- Sr2Mg3InSn4 [P-4m2]: r²SCAN EFG tensor eigenvalue V$_{zz}$ for Sr -0.88 ×10²¹ V/m², η$_{Q}$(Sr) 1, Sr quadrupolar coupling magnitude 6.47 MHz, highest Sr NQR frequency 0.986 MHz, EFG tensor eigenvalue V$_{zz}$ for In -2.95 ×10²¹ V/m², η$_{Q}$(In) 0.00
- hexagonal Hf$_{2}$V$_{3}$Fe [#194]: r2SCAN+SOC magnetocrystalline anisotropy energy per unit volume -3.49 MJ/m³, E$_{MAE}$ -0.51 meV per magnetic atom
- orthorhombic MgGaSn$_{2}$ [#65]: r²SCAN minimum Ga–Sn interatomic distance 3.15 Å, minimum Mg–Sn interatomic distance 3.15 Å
- SrCd3(CO3)4 [R32]: HSE06 calculated direct band gap 5.61 eV, calculated band-gap energy (incl. SOC) 5.06 eV
- orthorhombic Ni$_{3}$OF$_{5}$ [#38]: r2SCAN+U first-order pressure coefficient of the electronic gap -33.3 meV/GPa, calculated bandgap volume deformation potential α$_{V}$ 4.09 eV, calculated derivative of the smallest direct gap with respect to ln V 4.09 eV, logarithmic derivative of the magnetic moment with respect to volume 0.04, bulk modulus of elasticity 123 GPa
- monoclinic Rh$_{2}$IrZn [#8]: r²SCAN real dielectric function ε$_{1}$(633 nm) -18, optical dielectric constant (imaginary part, 633 nm) 30
- monoclinic Ca$_{2}$Ir$_{2}$In$_{3}$Ge [#8]: r²SCAN Bader partial charge averaged over Ca sites 1.39 e, Bader partial charge averaged over Ir sites -1.52 e, Bader partial charge averaged over In sites 0.12 e, Bader partial charge averaged over Ge sites -0.10 e
- monoclinic Eu$_{2}$P$_{3}$O$_{10}$ [#8]: r²SCAN heat of formation -2.86 eV atom⁻¹
- tetragonal PdPtCuAu [#99]: r²SCAN palladium 4d density of states at the Fermi energy per eV per palladium atom 0.84, platinum 5d density of states at the Fermi energy per eV per platinum atom 0.84, copper 3d density of states at the Fermi energy per eV per copper atom 0.21, gold 5d density of states at the Fermi energy per eV per gold atom 0.083
- Na3PmTb2Te6 [C2/m]: r2SCAN+rVV10 m$_{e}$*[010] 0.39 mₑ, m$_{e}$* along a 0.39 mₑ, electron effective mass perpendicular to the ab plane 0.60 mₑ
- monoclinic Sr$_{2}$Al$_{2}$Si [#12]: r²SCAN elastic stiffness C44 45.1 GPa, elastic stiffness C55 39.8 GPa, elastic stiffness C66 29.0 GPa, elastic stiffness C15 -4.7 GPa, elastic stiffness C25 0.2 GPa, elastic stiffness C35 -14.8 GPa
- Y4SiPTe2 [P2/m]: r2SCAN+rVV10 DOS at E$_{F}$ 0.28 per eV per atom
- tetragonal BaAgAlSn$_{2}$ [#119], 119Sn Mössbauer spectrum: r²SCAN Sn IS vs. CaSnO$_{3}$ or SnO$_{2}$ 1.89 mm/s, quadrupole splitting ΔE$_{Q}$ of Sn 1.08 mm/s, EFG tensor eigenvalue V$_{zz}$ for Sn 11.4 ×10²¹ V/m², η$_{Q}$(Sn) 0.98
- orthorhombic V$_{2}$WCr [#71]: r²SCAN R at λ = 450 nm 58 %, R at λ = 550 nm 57 %, R at λ = 633 nm 57 %, R at λ = 650 nm 58 %
- tetragonal PrCr$_{4}$Al$_{8}$ [#139]: r²SCAN distance between nearest chromium atoms 2.61 Å, minimum Cr–Al interatomic distance 2.63 Å, distance between nearest aluminum atoms 2.72 Å, minimum Pr–Al interatomic distance 3.20 Å
- tetragonal RhIrGa$_{4}$ [#141]: r²SCAN small-sphere absorption in water over the 400–700 nm range 24 μm²/μm³, small-sphere absorption in water over the 700–1350 nm range 2.8 μm²/μm³